Simulation summary

Task: estimate the LDA result for Sr-doped polar orthorhombic Hf0.5Zr0.5O2 (Pca2₁) with Sr on 3.12% of cation sites and charge-compensating vacancies on 1.56% of O sites (biaxially strained (+2%) (001) film, single Zr16Hf15SrO63 SQS, coherent polarization reversal, O-crossing path through Pbcm (cation planes traversed)) (remark: the same calculation in r2SCAN+rVV10 missed its lab check; real films switch at far lower fields).
Answer: intrinsic coercive field from max. dE/dP along the path, forward switching 16.2 MV/cm and backward intrinsic coercive field (maximum-slope estimate from the switching path) 16.2 MV/cm